gaseous YCl2(NEt2), name: dichloro(diethylamido)yttrium / G0W0@ωB97X-D3(BJ)//ωB97X-D3(BJ) (remark: not checked against measurements) / binding energy of occupied level 7 (counted from the highest, with levels of like energy grouped): 12.0 eV / binding energy of occupied level 8 (counted from the highest, with levels of like energy grouped): 12.8 eV / binding energy of occupied level 9 (counted from the highest, with levels of like energy grouped): 13.2 eV / binding energy of occupied level 10 (counted from the highest, with levels of like energy grouped): 14.0 eV / binding energy of occupied level 11 (counted from the highest, with levels of like energy grouped): 14.7 eV / binding energy of occupied level 12 (counted from the highest, with levels of like energy grouped): 15.2 eV
gaseous RuH2(CO)3, name: tricarbonyldihydridoruthenium / G0W0@ωB97X-D3(BJ)//ωB97X-D3(BJ) (remark: not checked against measurements) / binding energy of occupied level 7 (counted from the highest, with levels of like energy grouped): 15.9 eV / binding energy of occupied level 8 (counted from the highest, with levels of like energy grouped): 16.3 eV / binding energy of occupied level 9 (counted from the highest, with levels of like energy grouped): 16.5 eV / binding energy of occupied level 10 (counted from the highest, with levels of like energy grouped): 16.7 eV / binding energy of occupied level 11 (counted from the highest, with levels of like energy grouped): 19.2 eV / binding energy of occupied level 12 (counted from the highest, with levels of like energy grouped): 19.5 eV
gaseous Ir(C5Me5)(CO), name: carbonyl(pentamethylcyclopentadienyl)iridium / G0W0@ωB97X-D3(BJ)//ωB97X-D3(BJ) (remark: not checked against measurements; a ground state's spin is unsure) / binding energy of occupied level 7 (counted from the highest, with levels of like energy grouped): 9.0 eV / binding energy of occupied level 8 (counted from the highest, with levels of like energy grouped): 9.0 eV / binding energy of occupied level 9 (counted from the highest, with levels of like energy grouped): 9.4 eV / binding energy of occupied level 10 (counted from the highest, with levels of like energy grouped): 9.7 eV / binding energy of occupied level 11 (counted from the highest, with levels of like energy grouped): 10.2 eV / binding energy of occupied level 12 (counted from the highest, with levels of like energy grouped): 12.0 eV
gaseous LaCp2H, name: bis(cyclopentadienyl)hydridolanthanum / G0W0@ωB97X-D3(BJ)//ωB97X-D3(BJ) (remark: not checked against measurements) / binding energy of occupied level 7 (counted from the highest, with levels of like energy grouped): 13.5 eV / binding energy of occupied level 8 (counted from the highest, with levels of like energy grouped): 17.3 eV / binding energy of occupied level 9 (counted from the highest, with levels of like energy grouped): 17.8 eV / binding energy of occupied level 10 (counted from the highest, with levels of like energy grouped): 22.2 eV / binding energy of occupied level 11 (counted from the highest, with levels of like energy grouped): 24.1 eV / binding energy of occupied level 12 (counted from the highest, with levels of like energy grouped): 24.9 eV
gaseous TiCl2(NMe2), name: dichloro(dimethylamido)titanium / G0W0@ωB97X-D3(BJ)//ωB97X-D3(BJ) (remark: not checked against measurements) / binding energy of occupied level 7 (counted from the highest, with levels of like energy grouped): 12.5 eV / binding energy of occupied level 8 (counted from the highest, with levels of like energy grouped): 12.8 eV / binding energy of occupied level 9 (counted from the highest, with levels of like energy grouped): 12.9 eV / binding energy of occupied level 10 (counted from the highest, with levels of like energy grouped): 13.9 eV / binding energy of occupied level 11 (counted from the highest, with levels of like energy grouped): 14.6 eV / binding energy of occupied level 12 (counted from the highest, with levels of like energy grouped): 15.8 eV
gaseous BCl2Br, name: bromodichloroborane / G0W0@ωB97X-D3(BJ)//ωB97X-D3(BJ) / binding energy of occupied level 7 (counted from the highest, with levels of like energy grouped): 17.6 eV
gaseous Si(SH)3, name: tris(sulfanyl)silicon / G0W0@ωB97X-D3(BJ)//ωB97X-D3(BJ) (remark: not checked against measurements) / binding energy of occupied level 7 (counted from the highest, with levels of like energy grouped): 12.1 eV / binding energy of occupied level 8 (counted from the highest, with levels of like energy grouped): 13.5 eV / binding energy of occupied level 9 (counted from the highest, with levels of like energy grouped): 13.9 eV / binding energy of occupied level 10 (counted from the highest, with levels of like energy grouped): 14.6 eV / binding energy of occupied level 11 (counted from the highest, with levels of like energy grouped): 16.6 eV / binding energy of occupied level 12 (counted from the highest, with levels of like energy grouped): 22.7 eV
gaseous HfMeF3, name: trifluoro(methyl)hafnium / G0W0@ωB97X-D3(BJ)//ωB97X-D3(BJ) (remark: not checked against measurements) / binding energy of occupied level 7 (counted from the highest, with levels of like energy grouped): 35.9 eV
gaseous PCl2Br, name: bromodichlorophosphine / G0W0@ωB97X-D3(BJ)//ωB97X-D3(BJ) / binding energy of occupied level 7 (counted from the highest, with levels of like energy grouped): 15.3 eV / binding energy of occupied level 8 (counted from the highest, with levels of like energy grouped): 19.5 eV
gaseous Mo(allyl)3, name: tris(allyl)molybdenum / G0W0@ωB97X-D3(BJ)//ωB97X-D3(BJ) (remark: not checked against measurements) / binding energy of occupied level 7 (counted from the highest, with levels of like energy grouped): 9.2 eV / binding energy of occupied level 8 (counted from the highest, with levels of like energy grouped): 10.1 eV / binding energy of occupied level 9 (counted from the highest, with levels of like energy grouped): 10.6 eV / binding energy of occupied level 10 (counted from the highest, with levels of like energy grouped): 12.1 eV / binding energy of occupied level 11 (counted from the highest, with levels of like energy grouped): 12.8 eV / binding energy of occupied level 12 (counted from the highest, with levels of like energy grouped): 13.0 eV
gaseous Mo(NtBu)Br2, name: dibromo(tert-butylimido)molybdenum / G0W0@ωB97X-D3(BJ)//ωB97X-D3(BJ) (remark: not checked against measurements) / binding energy of occupied level 7 (counted from the highest, with levels of like energy grouped): 10.7 eV / binding energy of occupied level 8 (counted from the highest, with levels of like energy grouped): 11.2 eV / binding energy of occupied level 9 (counted from the highest, with levels of like energy grouped): 11.4 eV / binding energy of occupied level 10 (counted from the highest, with levels of like energy grouped): 11.4 eV / binding energy of occupied level 11 (counted from the highest, with levels of like energy grouped): 12.1 eV / binding energy of occupied level 12 (counted from the highest, with levels of like energy grouped): 12.2 eV
gaseous RhCp(chd), name: (1,3-cyclohexadiene)(cyclopentadienyl)rhodium / G0W0@ωB97X-D3(BJ)//ωB97X-D3(BJ) (remark: not checked against measurements) / binding energy of occupied level 7 (counted from the highest, with levels of like energy grouped): 11.8 eV / binding energy of occupied level 8 (counted from the highest, with levels of like energy grouped): 12.5 eV / binding energy of occupied level 9 (counted from the highest, with levels of like energy grouped): 13.0 eV / binding energy of occupied level 10 (counted from the highest, with levels of like energy grouped): 13.3 eV / binding energy of occupied level 11 (counted from the highest, with levels of like energy grouped): 13.5 eV / binding energy of occupied level 12 (counted from the highest, with levels of like energy grouped): 13.8 eV
gaseous WO2(OEt)2, name: diethoxodioxotungsten / G0W0@ωB97X-D3(BJ)//ωB97X-D3(BJ) (remark: not checked against measurements) / binding energy of occupied level 7 (counted from the highest, with levels of like energy grouped): 13.2 eV / binding energy of occupied level 8 (counted from the highest, with levels of like energy grouped): 13.7 eV / binding energy of occupied level 9 (counted from the highest, with levels of like energy grouped): 13.9 eV / binding energy of occupied level 10 (counted from the highest, with levels of like energy grouped): 13.9 eV / binding energy of occupied level 11 (counted from the highest, with levels of like energy grouped): 15.3 eV / binding energy of occupied level 12 (counted from the highest, with levels of like energy grouped): 15.4 eV
gaseous Si(OH)(OEt)3, name: triethoxy(hydroxy)silane / G0W0@ωB97X-D3(BJ)//ωB97X-D3(BJ) / binding energy of occupied level 7 (counted from the highest, with levels of like energy grouped): 13.2 eV / binding energy of occupied level 8 (counted from the highest, with levels of like energy grouped): 13.2 eV / binding energy of occupied level 9 (counted from the highest, with levels of like energy grouped): 13.3 eV / binding energy of occupied level 10 (counted from the highest, with levels of like energy grouped): 13.7 eV / binding energy of occupied level 11 (counted from the highest, with levels of like energy grouped): 13.7 eV / binding energy of occupied level 12 (counted from the highest, with levels of like energy grouped): 14.5 eV
gaseous Pd(CO)3, name: tricarbonylpalladium / G0W0@ωB97X-D3(BJ)//ωB97X-D3(BJ) (remark: not checked against measurements) / binding energy of occupied level 7 (counted from the highest, with levels of like energy grouped): 35.4 eV
gaseous Ru(CO)2, name: dicarbonylruthenium / G0W0@ωB97X-D3(BJ)//ωB97X-D3(BJ) (remark: not checked against measurements) / binding energy of occupied level 7 (counted from the highest, with levels of like energy grouped): 15.7 eV / binding energy of occupied level 8 (counted from the highest, with levels of like energy grouped): 18.4 eV / binding energy of occupied level 9 (counted from the highest, with levels of like energy grouped): 33.9 eV